{"formula": "trigonal TiZr3S4Se4", "sg": "No. 156", "xc": "r2SCAN+D3(BJ)", "average electron effective mass [m_0]": 0.60}